First-principles data

r2SCAN gives a neutral Ga-site vacancy (site 2 of 3) in Al$_{3}$Ga$_{3}$InP$_{7}$ (#160) (42-atom simulation cell) (remark: doubtful) a total spin magnetic moment of the cell of 1 Bohr magnetons. r2SCAN+D3(BJ) predicts that lacunar spinel GaV$_{4}$Se$_{8}$ (#216) has an electronic DOS in a window of about ±0.4 eV centered on the Fermi energy of 0.401 states/eV per atom, a degree of spin polarisation around E$_{F}$ of 19.99 % and a largest local spin magnetic moment μ$_{spin}$ of 1.359 Bohr magnetons. BEEF-vdW predicts that a (010)-oriented surface of CoRu$_{2}$Sc$_{3}$ (#65) (slab thickness = 19.9 Å) has an electronic DOS in a window of about ±0.2 eV centered on the Fermi energy of 0.741 states/eV per atom. r2SCAN+D3(BJ) gives a Cl dopant on a S site (site 1 of 2) in Pt$_{3}$SnS$_{4}$Se$_{4}$ (#164) (1-in-16 replacement) a computed largest spacing between adjacent energy levels near the Fermi level of 0.276 eV and a computed ε(lowest unoccupied) − ε(highest occupied) of 0.000 eV. SOGGA predicts that a neutral Ge-site vacancy (9-fold site) in NbTiGe (#189) (pure-element reservoirs, 27-atom supercell) (remark: doubtful: it includes the strain energy of another functional's geometry) has a ΔE$_{f}$ of 3.64 eV. MACE-MPA-0 (machine-learned potential) predicts that a Pd dopant on a Zn site in ZnO (#216) (1-in-16 replacement) has a substitution energy E$_{sub}$ of 4.14 eV. r2SCAN+SOC gives Zr$_{4}$SiC$_{2}$ (#63) (remark: doubtful: it includes the strain energy of another functional's geometry) a formation energy of -0.93 eV atom⁻¹. HISS predicts that a Cu dopant on a Si site (next to 2 Ge and 8 W) in ordered W$_{5}$Ge$_{0.5}$Si$_{2.5}$ (#5) (1-in-10 replacement) (remark: doubtful: the cell isn't fully relaxed) has an electronic DOS in a window of about ±0.4 eV centered on the Fermi energy of 0.355 states/eV per atom. HSE06 gives InZnF$_{6}$ (#148) (remark: doubtful: it includes the strain energy of another functional's geometry) a formation energy of -2.03 eV atom⁻¹. HSE06 gives a (11$\bar{2}$0)-oriented surface of CdPb$_{2}$STe$_{2}$ (#164) (slab thickness = 6.5 Å) a specific surface energy of 0.32 J m⁻². LDA+U gives MgEr2 (I4/mmm) a net magnetization of 1.51 μB/atom. r2SCAN+rVV10 predicts that a (010)-oriented surface of ordered Mg$_{0.4}$Cd$_{0.6}$Se$_{0.4}$Te$_{0.6}$ (#44) (slab thickness = 4.5 Å) has a computed direct band gap of 2.321 eV. HSE06 gives a (11$\bar{2}$0)-oriented surface of ZnCu$_{2}$PdY$_{4}$ (#166) (slab thickness = 12.2 Å) a computed energy band gap of 0.00 eV. r2SCAN predicts that a (110) film of Ba3Ga2 (about 12 Å thick, with Eu for the outermost Ba) has a work function of 2.51 eV. PBEsol predicts that a (110)-oriented surface of Ni$_{4}$Pt$_{5}$ (#139) (slab thickness = 17.0 Å) has an electronic DOS in a window of about ±0.2 eV centered on the Fermi energy of 1.577 states/eV per atom, a degree of spin polarisation around E$_{F}$ of -46.85 % and a largest local spin magnetic moment μ$_{spin}$ of 0.797 Bohr magnetons. r2SCAN gives the neutral As self-interstitial in La$_{8}$As$_{3}$PS$_{4}$ (#166) (pure-element reservoirs, 32-atom supercell) (remark: doubtful: a label or description may not fit the structure that was computed) a ΔE$_{f}$ of 1.40 eV.